Calculated properties

compound, symmetry, theory, result
Ni5SiZn2, "I4/mmm, #139", r2SCAN meta-GGA, Bader partial charge averaged over Ni sites -0.18 e; Bader partial charge averaged over Zn sites 0.23 e; Bader partial charge averaged over Si sites 0.43 e
CoIr2Ta, "P4/mmm, #123", r2SCAN meta-GGA, Bader partial charge averaged over Ta sites 1.67 e; Bader partial charge averaged over Co sites 0.16 e; Bader partial charge averaged over Ir sites -0.91 e
AlAu2Pt, "P4mm, #99", r2SCAN meta-GGA, Bader partial charge averaged over Au sites -0.43 e; Bader partial charge averaged over Pt sites -1.32 e; Bader partial charge averaged over Al sites 2.19 e
Ca2Rh2Zn, "Immm, #71", r2SCAN meta-GGA, Bader partial charge averaged over Ca sites 1.31 e; Bader partial charge averaged over Rh sites -1.27 e; Bader partial charge averaged over Zn sites -0.09 e
K2Sn5Cl12, C2/m, r2SCAN+rVV10, Bader partial charge averaged over K sites 0.85 e; Bader partial charge averaged over Sn sites 1.32 e; Bader partial charge averaged over Cl sites -0.69 e
SnTe4U, "Cmc21, #36", r2SCAN+rVV10, Bader partial charge averaged over U sites 1.72 e; Bader partial charge averaged over Sn sites 0.70 e; Bader partial charge averaged over Te sites -0.61 e
HoPt3, "Pm-3m, #221", r2SCAN meta-GGA, Bader partial charge averaged over Ho sites 1.71 e; Bader partial charge averaged over Pt sites -0.57 e
BiFeO6Pt, "P-31c, #163", r2SCAN+U, Bader partial charge averaged over Bi sites 2.47 e; Bader partial charge averaged over Fe sites 1.96 e; Bader partial charge averaged over Pt sites 1.73 e; Bader partial charge averaged over O sites -1.03 e
RbNaNi2Cl8, R-3, r2SCAN+U+rVV10, Bader partial charge averaged over Rb sites 0.89 e; Bader partial charge averaged over Na sites 0.89 e; Bader partial charge averaged over Ni sites 1.23 e; Bader partial charge averaged over Cl sites -0.53 e
GeLaN2, "C2/c, #15", r2SCAN meta-GGA, Bader partial charge averaged over La sites 1.93 e; Bader partial charge averaged over Ge sites 1.43 e; Bader partial charge averaged over N sites -1.68 e
Al3LaNi, "Pnma, #62", r2SCAN meta-GGA, Bader partial charge averaged over La sites 1.17 e; Bader partial charge averaged over Ni sites -3.13 e; Bader partial charge averaged over Al sites 0.65 e
Ag3Au2Zn, "Cmmm, #65", r2SCAN meta-GGA, Bader partial charge averaged over Ag sites 0.09 e; Bader partial charge averaged over Au sites -0.39 e; Bader partial charge averaged over Zn sites 0.51 e